First-principles data

When the reaction RuCp2 → C10H9Ru* + H* (by C-H scission; RuCp2 = bis(cyclopentadienyl)ruthenium) at a full inhibitor layer of butanethiol (bound by BuSH → C4H9S* + ½ H2; 5.7 per nm²), less one molecule per cell, on clean (0001) facet of Ru (supercell area 1.57 nm², p_gas = 10 Pa) is calculated with transition-state theory on optB88-vdW//r2SCAN+rVV10 (remark: not checked against measurements; an unconfirmed saddle; with estimated vibrations), the Arrhenius activation energy of the reaction from the adsorbed state (250 °C) is 1.15 eV, the log10 of the rate constant of the reaction from the adsorbed state in s⁻¹ (250 °C) is 1.0, the log10 of the reverse rate constant in s⁻¹ (250 °C) is 9.8 and the log10 of the reaction probability per collision (250 °C) is -9.9.
When the reaction HfCl4 → HfCl3* + Cl* at a full inhibitor layer of 1-octanethiol (bound by OctSH → C8H17S* + ½ H2; 6.1 per nm²) on bare Cu(111) (1.48 nm² cell, gas at 10 Pa) is calculated with transition-state theory on r2SCAN+rVV10 (remark: not checked against measurements; from a constrained structure, not a true saddle; the inhibitors move aside, over an unknown barrier; with estimated vibrations), the Arrhenius activation energy of the reaction from the adsorbed state (250 °C) is 3.27 eV, the log10 of the prefactor of the reaction from the adsorbed state in s⁻¹ (250 °C) is 12.7, the log10 of the rate constant of the reaction from the adsorbed state in s⁻¹ (250 °C) is -18.8 and the log10 of the reaction probability per collision (250 °C) is -33.6.
We ran transition-state theory on rev-vdW-DF2//r2SCAN+rVV10 on the reaction O-H* + Si3H8 → O-SiH(SiH3)2* + H2 on amorphous Si2N2O with 1.7 NH2, 3.4 OH and 3.4 NH per nm² (1.18 nm² cell, gas at 10 Pa) (remark: this method missed its lab check on sticking probabilities; its edge-sharing tetrahedra may be unusually reactive; one patch of a glass that a learned potential made; the slab has a lower form) and found that its Arrhenius activation energy of the reaction from the adsorbed state (250 °C) is 1.27 eV, its log10 of the rate constant of the reaction from the adsorbed state in s⁻¹ (250 °C) is 0.2, its log10 of the reverse rate constant in s⁻¹ (250 °C) is -5.4 and its log10 of the reaction probability per collision (250 °C) is -13.1.
When the reaction RuCpEt(CO)2 → RuC9H10O2* (in which the surface's Si-N bond parts; RuCpEt(CO)2 = dicarbonyl(cyclopentadienyl)(ethyl)ruthenium) on non-crystalline Si3N4 with 4.3 surface NH2 and 4.3 surface NH per square nanometer (supercell area 1.16 nm², p_gas = 10 Pa) is calculated with transition-state theory on HSE06-D3(BJ)//r2SCAN+rVV10 (remark: r2SCAN+rVV10 missed its lab check on sticking probabilities; its edge-sharing tetrahedra may be unusually reactive; one patch of a glass that a learned potential made; the slab has a lower form), the Arrhenius activation energy of the reaction from the adsorbed state (250 °C) is 1.16 eV, the log10 of the rate constant of the reaction from the adsorbed state in s⁻¹ (250 °C) is 0.0, the log10 of the reverse rate constant in s⁻¹ (250 °C) is 1.0 and the log10 of the forward rate per site in s⁻¹, ignoring the reverse reaction (250 °C) is -5.9.
When the reaction C11H19O2* + H2 → Hthd + H* at a full inhibitor layer of 2,2,6,6-tetramethyl-3,5-heptanedione (enol) (bound by Hthd + OH* → C11H19O2* + H2O; 1.4 per nm²) on amorphous SiO2 surface bearing 4.1 OH groups per nm² (supercell area 1.45 nm², p_gas = 10 Pa) is calculated with transition-state theory on ωB97M-V//r2SCAN+rVV10 (remark: r2SCAN+rVV10 missed its lab check on layers' densities and losses; one patch of a glass that a learned potential made; the reference surface relaxed to a lower form; the slab has a lower form), the Arrhenius activation energy of the reaction from the adsorbed state (250 °C) is 2.15 eV, the log10 of the rate constant of the reaction from the adsorbed state in s⁻¹ (250 °C) is -9.8, the log10 of the reverse rate constant in s⁻¹ (250 °C) is -1.0, the Arrhenius activation energy of desorption of the gaseous product (250 °C) is 0.89 eV, the log10 of the rate constant of desorption of the gaseous product in s⁻¹ (250 °C) is 9.3 and the log10 of the reaction probability per collision (250 °C) is -23.3.
We ran transition-state theory on rev-vdW-DF2//r2SCAN+rVV10 on the reaction [C6H13S]* + MoCl5 → Cl* + [C6H13S]MoCl4 at a full inhibitor layer of hexanethiol (bound by HexSH → C6H13S* + ½ H2; 5.6 per nm²) on clean TiN (100) facet (supercell area 1.78 nm², p_gas = 10 Pa) (remark: not checked against measurements; a higher saddle may lie on the way; from a constrained structure, not a true saddle; the adsorbed precursor is ionized, so this holds only at about one per cell; with estimated vibrations) and found that its Arrhenius activation energy of the reaction from the adsorbed state (400 °C) is 2.83 eV and its log10 of the rate constant of the reaction from the adsorbed state in s⁻¹ (400 °C) is -9.9.
When the reaction O-H* + Ru(EtCp)2 → O-Ru(EtCp)* + EtCpH (Ru(EtCp)2 = bis(ethylcyclopentadienyl)ruthenium) at a full inhibitor layer of acetylacetone (enol) (bound by Hacac + OH* → C5H7O2* + H2O; 3.3 per nm²), less one molecule per cell, on amorphous HfO2 surface bearing 6.7 OH groups per nm² (supercell area 1.19 nm², p_gas = 10 Pa) is calculated with transition-state theory on optB88-vdW//r2SCAN+rVV10 (remark: not checked against measurements; a higher saddle may lie on the way; crowded by its periodic images; from a constrained structure, not a true saddle; one patch of a glass that a learned potential made; with estimated vibrations), the Arrhenius activation energy of the reaction from the adsorbed state (250 °C) is 3.04 eV and the log10 of the rate constant of the reaction from the adsorbed state in s⁻¹ (250 °C) is -16.8.
We ran transition-state theory on r2SCAN+rVV10 on the reaction O-H* + MoCl5 → O-MoCl4* + HCl (with that O pulled off the surface) on OH-terminated a-MoO3 (4.1 OH/nm²) as a model for molybdenum native oxide (supercell area 1.46 nm², p_gas = 10 Pa) (remark: this method missed its lab check on sticking probabilities; an upper limit; from a constrained structure, not a true saddle; one patch of a glass that a learned potential made; with estimated vibrations) and found that its Arrhenius activation energy of the reaction from the adsorbed state (250 °C) is 0.85 eV, its log10 of the prefactor of the reaction from the adsorbed state in s⁻¹ (250 °C) is 12.9, its log10 of the rate constant of the reaction from the adsorbed state in s⁻¹ (250 °C) is 4.7 and its log10 of the reaction probability per collision (250 °C) is -2.7.
When the reaction O-H* + Hf(NMe2)4 → O-Hf(NMe2)3* + HNMe2 (Hf(NMe2)4 = tetrakis(dimethylamido)hafnium) at a full inhibitor layer of (dimethylamino)trimethylsilane (bound by SiMe3(NMe2) + H* → SiC3H9* + C2H7N; 2.7 per nm²) on amorphous Al2O3 surface bearing 7.2 OH groups per nm² (supercell area 1.11 nm², p_gas = 10 Pa) is calculated with transition-state theory on rev-vdW-DF2//r2SCAN+rVV10 (remark: not checked against measurements; one patch of a glass that a learned potential made; the slab has a lower form; with estimated vibrations), the Arrhenius activation energy of the reaction from the adsorbed state (250 °C) is 2.03 eV, the log10 of the rate constant of the reaction from the adsorbed state in s⁻¹ (250 °C) is -9.7, the log10 of the reverse rate constant in s⁻¹ (250 °C) is 9.0 and the log10 of the reaction probability per collision (250 °C) is -23.3.
When the reaction O-H* + RuCp2 → O-Ru(C5H5)* + CpH (RuCp2 = bis(cyclopentadienyl)ruthenium) on hydroxylated m-ZrO2(-111) with 4.5 bridging OH/nm² (supercell area 1.33 nm², p_gas = 10 Pa) is calculated with transition-state theory on HSE06-D3(BJ)//r2SCAN+rVV10 (remark: r2SCAN+rVV10 missed its lab check on sticking probabilities), the Arrhenius activation energy of the reaction from the adsorbed state (250 °C) is 2.19 eV, the log10 of the rate constant of the reaction from the adsorbed state in s⁻¹ (250 °C) is -8.9, the log10 of the reverse rate constant in s⁻¹ (250 °C) is 7.2 and the log10 of the reaction probability per collision (250 °C) is -16.4.
We ran transition-state theory on rev-vdW-DF2//r2SCAN+rVV10 on the reaction MoCl5 → MoCl4* + Cl* on disordered RuO2 layer on Ru(0001), with 3.8 OH per nm² (a model of ruthenium's native oxide) (1.57 nm² cell, gas at 10 Pa) (remark: this method missed its lab check on sticking probabilities; a lower path may exist; includes a change of the surface's moments; includes a rearrangement of the surface; its electronic state is in doubt; one patch of a glass that a learned potential made; other bonds change too) and found that its Arrhenius activation energy of the reaction from the adsorbed state (250 °C) is 0.40 eV, its log10 of the rate constant of the reaction from the adsorbed state in s⁻¹ (250 °C) is 8.5 and its log10 of the forward rate per site in s⁻¹, ignoring the reverse reaction (250 °C) is 4.1.
We ran transition-state theory on rev-vdW-DF2//r2SCAN+rVV10 on the reaction SiH2(NEt2)2 → SiH(NEt2)2* + H* (SiH2(NEt2)2 = bis(diethylamino)silane) on clean (110) facet of W (supercell area 1.13 nm², p_gas = 10 Pa) (remark: this method missed its lab check on sticking probabilities; crowded by its periodic images) and found that its Arrhenius activation energy of the reaction from the adsorbed state (250 °C) is 0.07 eV and its log10 of the rate constant of the reaction from the adsorbed state in s⁻¹ (250 °C) is 12.7.
When the reaction [C4H10O3P]* + Ru(tmm)(CO)3 → [C4H10O3P]Ru(tmm)(CO)2* + CO (Ru(tmm)(CO)3 = tricarbonyl(trimethylenemethane)ruthenium) at a full inhibitor layer of butylphosphonic acid (bound by BuPO3H2 + H* → PC4H10O3* + H2; 5.1 per nm²), less one molecule per cell, on Si(100)-(2×1), with one H on each dimer atom (1.18 nm² cell, gas at 10 Pa) is calculated with transition-state theory on HSE06-D3(BJ)//r2SCAN+rVV10 (remark: not checked against measurements; from a constrained structure, not a true saddle; with estimated vibrations), the Arrhenius activation energy of the reaction from the adsorbed state (250 °C) is 2.38 eV, the log10 of the rate constant of the reaction from the adsorbed state in s⁻¹ (250 °C) is -8.6, the log10 of the reverse rate constant in s⁻¹ (250 °C) is 10.6 and the log10 of the reaction probability per collision (250 °C) is -22.0.
We ran transition-state theory on rev-vdW-DF2//r2SCAN+rVV10 on the reaction C3H9OSi* + H2O → C3H10OSi + OH* at a full inhibitor layer of (dimethylamino)trimethylsilane (bound by SiMe3(NMe2) + H* → SiC3H9* + C2H7N; 3.9 per nm²) on amorphous Ta2O5 with 4.7 OH per nm² (1.27 nm² cell, gas at 10 Pa) (remark: r2SCAN+rVV10 missed its lab check on layers' densities and losses; one patch of a glass that a learned potential made; the slab has a lower form) and found that its Arrhenius activation energy of the reaction from the adsorbed state (250 °C) is 0.72 eV, its log10 of the rate constant of the reaction from the adsorbed state in s⁻¹ (250 °C) is 6.4, its log10 of the reverse rate constant in s⁻¹ (250 °C) is 9.1, its Arrhenius activation energy of desorption of the gaseous product (250 °C) is 0.74 eV, its log10 of the rate constant of desorption of the gaseous product in s⁻¹ (250 °C) is 12.5 and its log10 of the reaction probability per collision (250 °C) is -4.7.
When the reaction toluidine → C7H8N* + H* (by C-H scission; toluidine = p-toluidine) on clean (110) facet of Mo (supercell area 1.12 nm², p_gas = 10 Pa) is calculated with transition-state theory on rev-vdW-DF2//r2SCAN+rVV10 (remark: this method missed its lab check on sticking probabilities), the Arrhenius activation energy of the reaction from the adsorbed state (250 °C) is 0.38 eV, the log10 of the rate constant of the reaction from the adsorbed state in s⁻¹ (250 °C) is 8.9, the log10 of the reverse rate constant in s⁻¹ (250 °C) is 1.6 and the log10 of the reaction probability per collision (250 °C) is 0.0.
We ran transition-state theory on rev-vdW-DF2//r2SCAN+rVV10 on the reaction C4H12NOSi* + H2O → C4H13NOSi + OH* at a full inhibitor layer of bis(dimethylamino)dimethylsilane (bound by SiMe2(NMe2)2 + H* → SiC4H12N* + C2H7N; 1.4 per nm²) on OH-covered Cu2O(100) (5.6 bridging OH per nm²), a model for native Cu oxide (supercell area 1.43 nm², p_gas = 10 Pa) (remark: r2SCAN+rVV10 missed its lab check on layers' densities and losses; the saddle may be that of another motion) and found that its Arrhenius activation energy of the reaction from the adsorbed state (250 °C) is 1.38 eV, its log10 of the rate constant of the reaction from the adsorbed state in s⁻¹ (250 °C) is 0.0, its log10 of the reverse rate constant in s⁻¹ (250 °C) is 12.3 and its log10 of the reaction probability per collision (250 °C) is -11.8.
We ran transition-state theory on r2SCAN+rVV10 on the reaction [C4H9O3P]* + Ru(tmm)(CO)3 → [C4H9O3P]Ru(tmm)(CO)2* + CO (Ru(tmm)(CO)3 = tricarbonyl(trimethylenemethane)ruthenium) at a full inhibitor layer of butylphosphonic acid (bound by BuPO3H2 → PC4H10O3* + H*; 3.8 per nm²) on bare TiSi2 (C54) (001) (supercell area 1.57 nm², p_gas = 10 Pa) (remark: not checked against measurements; the slab has a lower form; with estimated vibrations) and found that its Arrhenius activation energy of the reaction from the adsorbed state (250 °C) is 2.21 eV, its log10 of the prefactor of the reaction from the adsorbed state in s⁻¹ (250 °C) is 11.4, its log10 of the rate constant of the reaction from the adsorbed state in s⁻¹ (250 °C) is -9.9, its log10 of the reverse rate constant in s⁻¹ (250 °C) is 10.2 and its log10 of the reaction probability per collision (250 °C) is -21.5.